Simulation summary

LaRuP (space group P63/mmc) by PBEsol (remark: without LO-TO splitting) -> highest optical phonon frequency at Γ 352 cm-1
AuAgSn (space group P4/nmm) by HSE06 -> electronic density of states near the Fermi level (within about 0.2 eV) 0.284 states/eV per atom
Al5As4Sb (space group R3m) by PBEsol -> formation energy per atom -0.35 eV per atom
Al2GeSe (space group I-42d), +3% biaxial strain in the (001) plane by r2SCAN (remark: without LO-TO splitting) -> highest optical phonon frequency at Γ 379 cm-1